DFT results

We ran DFT-LDA on a thin (101)-oriented layer of Mg₂Pt₄Pd₂B (film thickness ~9 Å, {111}-oriented with respect to the parent cubic axes, Cd in place of the outermost Mg) and found that its E_vac − EF is 5.42 eV.
When Hf₂NbMn₃ in P4/mmm is calculated with PET-OMat-S (machine-learned potential), the average volume per atom is 15.3 Å^3/atom.
We ran r²SCAN on Ba substituting for La in La2Ni2Au in Cmmm (25% Ba) and found that its DOS near EF (about ±0.4 eV) is 0.741 states/eV per atom.
When a Pb dopant on a Bi site (PbBi) (8-fold site) in MgLa₃Bi₅ in P6₃/mcm (1 out of 20) is calculated with r2SCAN+rVV10, the substitution energy E_sub is 0.46 eV.
We ran r2SCAN-L on Mg3ZnAl in C2/m and found that its DOS near EF (about ±0.2 eV) is 0.322 states/eV per atom.
When Pb3Cd3S4Se2 in Cm is calculated with r²SCAN, the theoretical width of the largest electronic gap close to EF is 1.370 eV and the theoretical energy gap between occupied and unoccupied states is 1.370 eV.
In experiments on Al2SiO5 (Pnnm), the band gap is 9.2 eV (andalusite, 300 K, normal-incidence specular reflectance). We ran HSE on Al2SiO5 in Pnnm and found that its theoretical width of the largest electronic gap close to EF is 6.855 eV and its theoretical energy gap between occupied and unoccupied states is 6.855 eV.
We ran HSE on Rb₃Te₂Se in P3 and found that its ρ is 3.572 g/cm³, its mean nearest-neighbour (NN) spacing is 3.133 Å, its a is 9.825 Å, its c-axis lattice parameter is 6.568 Å, its mean nearest-neighbour distance of Se is 2.585 Å and its mean nearest-neighbour distance of Te is 2.689 Å.